Crystal, Case, Theory, Remark, Result
In2O3 in the amorphous state, "In atom (bonded to 5 O; 2.94 Å from the defect) at an O vacancy (charge 0; the missing O was bonded to 4 In; nearest metals In at 1.8 Å, In at 1.9 Å, In at 2.2 Å, In at 2.9 Å and In at 3.5 Å)", r²SCAN, "such values missed their lab check, which had only other elements; a learned potential made the glass; it may ionize in a larger cell", ¹¹⁵In quadrupole coupling C_Q (eQV_zz/h) -393 MHz; EFG asymmetry parameter η 0.47
non-crystalline In-Zn oxide of metal composition In:Zn = 5:1, "In atom (bonded to 6 O; 3.89 Å from the defect) at interstitial H (charge -1; as H on metal; nearest metals In at 1.8 Å, In at 2.2 Å, In at 2.8 Å, In at 3.0 Å and In at 3.3 Å)", HSE06 on r2SCAN geometries, "such values missed their lab check, which had only other elements; a learned potential made the glass; the structure isn't a minimum in HSE06; usually not the lowest form at this charge; the sign means little, as η is near 1", ¹¹⁵In quadrupole coupling C_Q (eQV_zz/h) -224 MHz
non-crystalline In-Ga oxide of metal composition In:Ga = 2:1, "In atom (bonded to 6 O; 3.31 Å from the defect) at interstitial H (charge +1; as a hydroxyl; nearest metals In at 2.5 Å, In at 2.6 Å, In at 2.8 Å, Ga at 2.9 Å and In at 3.0 Å)", HSE06 on r2SCAN geometries, "such values missed their lab check, which had only other elements; a learned potential made the glass; includes a lasting rearrangement of the glass", ¹¹⁵In quadrupole coupling C_Q (eQV_zz/h) -235 MHz
non-crystalline In-Ga oxide of metal composition In:Ga = 3:1, "In atom (bonded to 5 O at 2.00 to 2.25 Å), defect-free, quenched sample 5", r2SCAN with semicore states, "such values missed their lab check, which had only other elements; a learned potential made the glass", ¹¹⁵In quadrupole coupling C_Q (eQV_zz/h) 353 MHz